Nb₄VIr₅ [P4/mmm], (110) slab, film 4.0 angstroms in thickness | r2SCAN+SOC | specific surface energy 2.82 J/m²
HfVS₂Se₂ [C2/m], two-dimensional (2D) nanosheet, layer count 1 | PBEsol | DOS within ~0.2 eV of EF 0.441 states/eV per atom | spin polarisation near the Fermi level 84.61 % | maximum local spin moment 1.438 μB
Y6RhZn5 [C2/m], Au substituting for Zn (next to 8 Y and 6 Zn), 1 in 15 | BEEF-vdW | DOS within ~0.4 eV of EF 0.704 states/eV per atom
LaCu₂P₂ [P3̄m1] | r2SCAN | volume per atom 18.4 Å³ per atom
Ca4Sb2N [I4/mmm], (100) surface, 9.5 Å film | LDA | work function 4.19 eV
In3BiTe4 [I4/mmm], (100) surface, 15.6 Å film | HSE06 | DOS within ~0.2 eV of EF 0.455 states/eV per atom
La3IrAu [Cmcm] | r2SCAN | ΔEf -0.77 eV atom⁻¹
Hf₂Co₃Si₄ [P2₁/c] | MACE-MPA-0 (machine-learned potential) | G_VRH 101.5 GPa | polycrystalline Young's modulus (Hill) 257.7 GPa | polycrystalline Poisson's ratio ν (Hill average) 0.269 | longitudinal wave velocity of the polycrystalline aggregate 5.969 km s⁻¹ | speed of sound (shear waves, polycrystal) 3.355 km s⁻¹ | θD^el 470.1 K